DFT results

MACE-MPA-0 (machine-learned potential) predicts that Ti2TaAl3 (P2/m) has a formation energy of -0.4 eV per atom.

rMS-RPBEl gives TaW3 (P2/m) a formation energy of -0.1 eV per atom.

AM05 gives Au2MgSiSe2Te2 (C2) a formation energy of -0.2 eV per atom.

LDA predicts that TiNbSi (I4mm) (remark: doubtful: it includes the strain energy of another functional's geometry) has a formation energy of -0.5 eV per atom.

PBEsol predicts that CuAgIn2S2Se2 (P1) has a formation energy of -0.4 eV per atom.

r2SCAN+rVV10 gives BaSrAu4 (Immm) a formation energy of -0.8 eV per atom.

PBEsol predicts that Zr8CN (Fm-3m) has a formation energy of -0.5 eV per atom.

PBEsol predicts that SrSn2As2 (R-3m) has a formation energy of -0.6 eV per atom.

rVV10 gives V3CrSe8 (P-3m1) (remark: doubtful) a formation energy of -0.6 eV per atom.

r2SCAN predicts that Ga2TiO5 (Cmcm) has a formation energy of -2.5 eV per atom.

vdW-DF2 predicts that MgGe2 (R-3m) has a formation energy of 0.0 eV per atom.

BEEF-vdW gives WRh3 (P6_3/mmc) a formation energy of -0.3 eV per atom.

LDA predicts that NbNiGe (P6_3mc) has a formation energy of -0.5 eV per atom.

HSE06 predicts that Zr4C2SbTe (P-6m2) (remark: doubtful: it includes the strain energy of another functional's geometry) has a formation energy of -1.0 eV per atom.

PBEsol predicts that Y3GaAl2N6 (P3m1) has a formation energy of -1.2 eV per atom.

r2SCAN predicts that NbTiSi4 (C2/m) has a formation energy of -0.4 eV per atom.

MS1 gives CaLaNi2As2 (P-3m1) (remark: doubtful: it includes the strain energy of another functional's geometry) a formation energy of -1.0 eV per atom.

MACE-MPA-0 (machine-learned potential) predicts that AgInRuH6 (P312) has a formation energy of 0.1 eV per atom.

AM05 gives In2Ga3AlNP5 (Cm) (remark: doubtful: it includes the strain energy of another functional's geometry) a formation energy of -0.3 eV per atom.

r2SCAN predicts that InGaSb2 (R3m) has a formation energy of -0.2 eV per atom.

r2SCAN+rVV10 gives InGa2P3 (C222_1) (remark: doubtful: it includes the strain energy of another functional's geometry) a formation energy of -0.4 eV per atom.

r2SCAN+D4 gives GaSiO3 (P-31m) a formation energy of -2.5 eV per atom.

BLYP predicts that BeZnCdTe3 (Cc) (remark: doubtful: it includes the strain energy of another functional's geometry) has a formation energy of -0.5 eV per atom.

RPA@r2SCAN predicts that K4Na2PSb (P-6m2) has a formation energy of -0.5 eV per atom.

r2SCAN+D3(BJ) predicts that Zn2SnSe2S2 (C2) has a formation energy of -0.7 eV per atom.

vdW-DF3-opt2 predicts that Cr3Si-type V3Au has a formation energy of -0.1 eV per atom.

PBEsol gives B2NP (P3m1) a formation energy of -0.3 eV per atom.

PBEsol predicts that CaCu2P4 (I4/mmm) has a formation energy of -0.4 eV per atom.

In the lab, LaAsO4 (P21/c) shows a formation enthalpy of -1556.9 kJ/mol (298 K). rev-vdW-DF2 gives scheelite-type LaAsO4 a formation energy of -2.5 eV per atom.

r2SCAN+rVV10 predicts that Hf2SnPtSe8 (P3m1) has a formation energy of -1.0 eV per atom.

RPA@r2SCAN gives ZrZn (P4/mmm) a formation energy of -0.3 eV per atom.

HSE06 predicts that Ga2Ge (C2/m) (remark: doubtful: the cells may differ in a second way, such as a distortion that only some of them made, so their differences needn't come from the stated change) has a formation energy of 0.2 eV per atom.